Simulation summary

Crystal  Case  Method  Remark  Result
D019 MoIr3  -  HSE06  not checked against measurements  ballistic conductance per area (across the (0001) plane) 0.745 ×10¹⁵ S/m²; ballistic conductance per area (across the (10-10) plane) 0.735 ×10¹⁵ S/m²; ballistic conductance per area (across the (11-20) plane) 0.730 ×10¹⁵ S/m²; ballistic conductance per area (across the (10-11) plane) 0.824 ×10¹⁵ S/m²; ballistic conductance per area (mean over all planes) 0.784 ×10¹⁵ S/m²
non-crystalline SiO2 with 4.1 surface OH groups per square nanometer  tricarbonyl(1,3-cyclohexadiene)ruthenium adsorbed, simulation cell cross-section 1.45 nm²  transition-state theory on ωB97M-V//r²SCAN+rVV10  not checked against measurements; one patch of a glass that a learned potential made; the slab has a lower form  Arrhenius activation energy of molecular desorption (250 °C) 0.85 eV; log10 of the rate constant of molecular desorption in s⁻¹ (150 °C) 8.9; log10 of the rate constant of molecular desorption in s⁻¹ (250 °C) 10.8; log10 of the rate constant of molecular desorption in s⁻¹ (350 °C) 12.1; log10 of the rate constant of molecular desorption in s⁻¹ (450 °C) 13.0
(110) facet of RhAl, Al/Rh-terminated, with adsorbed CN  cell cross-section 1.01 nm^2  optB88-vdW//rev-vdW-DF2  not checked against measurements; may be far too high, as forms that rebuild the surface were set aside  mean formation energy per adsorbate (11.9 per nm², against CH4(g), NH3(g) and H2(g)) 3.08 eV; mean formation energy per adsorbate (13.8 per nm², against CH4(g), NH3(g) and H2(g)) 3.54 eV
reaction AlH(CH3)2Br* + TaBr4* → Al(CH3)2Br* + TaHBr4* on the Al-terminated Al3Ta(110) surface  -  RPBE//rev-vdW-DF2  this method puts whole depositions too far uphill  reaction energy (each species adsorbed separately) 0.22 eV